First-principles data

According to HSE, Al2SiO5 [Pnnm] (+3.6% shear strain between [100] and [001]) has a calculated E_g^dir of 6.817 eV. In the lab, unstrained Al2SiO5 (andalusite, Pnnm) shows a band gap of 9.2 eV (300 K, normal-incidence specular reflectance).
According to mBEEF, Ti2Mo2Ru [I4/mmm] (-1.2% uniaxial strain along [100]) has an average volume per atom of 14.9 A^3/atom.
According to HSE, K2HgSiTe4 [P4/nbm, no. 125] (P-42m ordered phase, 100% dissimilar pairs) has a mass density of 4.967 g/cm3, a mean nearest-neighbor separation of 2.858 angstrom, a unit cell dimension a of 8.632 angstrom and a lattice parameter c of 7.333 angstrom.
At the PBE0 level, NaCu2VS4 [P-42m] shows a calculated E_g^dir of 2.954 eV.
At the vdW-DF2 level, BaIn2O4 [R-3m, no. 166] shows a bulk modulus K of 77 GPa.
According to HSE, NaCdF3 [R3c, no. 161] has a formation energy per atom of -2.53 eV/atom.
According to GGA-PBEsol, Ge5CdSe4Te2 [Pmm2, no. 25] has an average volume per atom of 23.1 A^3/atom.
At the r²SCAN level, Cs5AuO2Te [P4/mmm, no. 123] (under uniaxial strain of -1.5% in the [001] direction) shows an average volume per atom of 39.0 A^3/atom.